Calculated properties

[DFT-r2SCAN] RhLaAs in P6₃/mmc: mean Bader effective charge QB of La = 1.61 e, mean Bader effective charge QB of Rh = -0.78 e, mean Bader effective charge QB of As = -0.83 e
[DFT-HSE06] In₂CdI₂Cl₂ in C2/m: calculated lowest direct bandgap = 2.79 eV, calculated Eg (with SOC) = 2.72 eV, calculated Eg^dir (with SOC) = 2.77 eV